{"formula": "rhombohedral BeZn4SSe4", "sg": "R3m", "xc": "r²SCAN", "lowest optical phonon at the zone centre (negative if imaginary) [cm⁻¹]": 41.24}